First-principles data

Within PBEsol on HSE06 geometries, Sb at the N position (Sb$_{N}$) in gallium nitride (charge +1, spin 1/2, about C1 symmetry, nucleus: Ga with 3 N at 1.93 Å and 1 Sb at 2.40 Å, 2.4 Å from the atom with the most spin) is found to have a ⁶⁹Ga nuclear quadrupole coupling eQV_zz/h of 17.2 MHz and a net spin within the atom's Voronoi cell of 0.002 electrons.